{"formula": "HgZn5Se2Te4", "sg": "P3m1, no. 156", "xc": "Stillinger-Weber (force field)", "Voigt–Reuss–Hill shear modulus [GPa]": 23.43, "polycrystalline Young's modulus (Hill) [GPa]": 62.10, "elastic constant C11 [GPa]": 90.40, "elastic constant C12 [GPa]": 44.96, "elastic constant C13 [GPa]": 41.01, "elastic constant C33 [GPa]": 97.62}
{"formula": "Mn3Co", "sg": "Pm-3m, no. 221", "xc": "PET-OMAD-S (machine-learned potential)", "Voigt–Reuss–Hill shear modulus [GPa]": 147.1, "polycrystalline Young's modulus (Hill) [GPa]": 376.0, "elastic constant C11 [GPa]": 397.6, "elastic constant C12 [GPa]": 223.8, "elastic constant C44 [GPa]": 209.3, "VRH Poisson's ratio": 0.278}
{"formula": "ScAgSe2", "sg": "P-421m", "xc": "PET-OMAD-S (machine-learned potential)", "Voigt–Reuss–Hill shear modulus [GPa]": 31.57, "polycrystalline Young's modulus (Hill) [GPa]": 80.96, "elastic constant C11 [GPa]": 100.5, "elastic constant C12 [GPa]": 41.96, "elastic constant C13 [GPa]": 49.73, "elastic constant C33 [GPa]": 76.63}
{"formula": "CdHg2Zn3Te6", "sg": "Pmm2, no. 25", "xc": "PET-OMat-S+D3(BJ) (machine-learned potential)", "Voigt–Reuss–Hill shear modulus [GPa]": 16.27, "polycrystalline Young's modulus (Hill) [GPa]": 43.40, "VRH Poisson's ratio": 0.334, "aggregate compressional wave velocity V_P [km s⁻¹]": 3.168, "transverse elastic wave velocity in the polycrystal [km s⁻¹]": 1.583, "Debye characteristic temperature from elastic data [K]": 167.5}
{"formula": "Mg3Cu2", "sg": "P-3m1, no. 164", "xc": "PET-MAD-S 1.6 (machine-learned potential)", "Voigt–Reuss–Hill shear modulus [GPa]": 23.88, "polycrystalline Young's modulus (Hill) [GPa]": 62.91, "elastic constant C11 [GPa]": 82.30, "elastic constant C12 [GPa]": 52.87, "elastic constant C13 [GPa]": 34.09, "elastic constant C33 [GPa]": 110.6}
{"formula": "CaHfSe3", "sg": "P-1, no. 2", "xc": "PET-MAD-S 1.6 (machine-learned potential)", "Voigt–Reuss–Hill shear modulus [GPa]": 19.04, "polycrystalline Young's modulus (Hill) [GPa]": 47.99, "VRH Poisson's ratio": 0.260, "aggregate compressional wave velocity V_P [km s⁻¹]": 3.233, "transverse elastic wave velocity in the polycrystal [km s⁻¹]": 1.841, "Debye characteristic temperature from elastic data [K]": 203.2}
{"formula": "WMn2Pt", "sg": "P4/mmm", "xc": "PET-OMat-S (machine-learned potential)", "Voigt–Reuss–Hill shear modulus [GPa]": 94.80, "polycrystalline Young's modulus (Hill) [GPa]": 211.4, "elastic constant C11 [GPa]": 164.9, "elastic constant C12 [GPa]": -3.18, "elastic constant C13 [GPa]": 97.33, "elastic constant C33 [GPa]": 227.8}
{"formula": "K3BO3", "sg": "P63/m, no. 176", "xc": "MACE-MPA-0+D3(BJ) (machine-learned potential)", "Voigt–Reuss–Hill shear modulus [GPa]": 7.56, "polycrystalline Young's modulus (Hill) [GPa]": 20.12, "elastic constant C11 [GPa]": 30.96, "elastic constant C12 [GPa]": 17.80, "elastic constant C13 [GPa]": 11.95, "elastic constant C33 [GPa]": 34.22}
{"formula": "ordered In0.25Ga0.75P0.5Sb0.5", "sg": "R3m, no. 160", "xc": "PET-OMAD-S (machine-learned potential)", "Voigt–Reuss–Hill shear modulus [GPa]": 25.62, "polycrystalline Young's modulus (Hill) [GPa]": 66.76, "elastic constant C11 [GPa]": 89.06, "elastic constant C12 [GPa]": 39.40, "elastic constant C13 [GPa]": 34.03, "elastic constant C33 [GPa]": 116.9}
{"formula": "ordered Mg0.2Zn0.8Se0.6Te0.4", "sg": "R3m, no. 160", "xc": "PET-MAD-S 1.6 (machine-learned potential)", "Voigt–Reuss–Hill shear modulus [GPa]": 23.49, "polycrystalline Young's modulus (Hill) [GPa]": 60.95, "elastic constant C11 [GPa]": 86.66, "elastic constant C12 [GPa]": 32.16, "elastic constant C13 [GPa]": 28.44, "elastic constant C33 [GPa]": 100.4}
{"formula": "LiYPtPb", "sg": "F-43m", "xc": "PET-OMat-S+D3(BJ) (machine-learned potential)", "Voigt–Reuss–Hill shear modulus [GPa]": 47.85, "polycrystalline Young's modulus (Hill) [GPa]": 122.3, "elastic constant C11 [GPa]": 130.8, "elastic constant C12 [GPa]": 72.29, "elastic constant C44 [GPa]": 66.53, "VRH Poisson's ratio": 0.278}
{"formula": "Y3Si2N3O4", "sg": "I-4m2, no. 119", "xc": "PBEsol", "Voigt–Reuss–Hill shear modulus [GPa]": 127.8, "polycrystalline Young's modulus (Hill) [GPa]": 322.1, "elastic constant C11 [GPa]": 367.4, "elastic constant C12 [GPa]": 173.2, "elastic constant C13 [GPa]": 167.2}